Calculated properties

removal of one neutral SiH$_{3}$ fragment from the free Si$_{2}$H$_{5}$(NiPr$_{2}$)⁻ ion to leave SiH$_{2}$(NiPr$_{2}$)⁻, parent molecule: (diisopropylamino)disilane
functional: ωB97M-V//ωB97X-D3(BJ)
remark: not checked against measurements; the ion is at best metastable
energy of dissociation at 0 K: 1.35 eV

YSi (space group Cmcm, No. 63), 0.2 at.% excess Y
functional: r2SCAN + transition-state theory with r2SCAN vibrations
remark: this method missed its lab check on diffusion in compounds; a lower path may exist
local Arrhenius slope at 300 °C, as an activation energy, of the net-transport (not tracer) diffusivity of Y in the a direction: 3.47 eV
base-10 logarithm of the net-transport diffusion coefficient of yttrium along [100], as distinct from its tracer value, in cm²/s at 100 °C: -49.6
base-10 logarithm of the net-transport diffusion coefficient of yttrium along [100], as distinct from its tracer value, in cm²/s at 300 °C: -33.2
base-10 logarithm of the net-transport diffusion coefficient of yttrium along [100], as distinct from its tracer value, in cm²/s at 400 °C: -28.7
a-axis diffusion prefactor D$_{0}$ for net transport of yttrium, not tracer: 0.002 cm²/s
activation volume of the non-tracer, net-transport diffusivity of Y in the [100] direction: 0.96 atomic volumes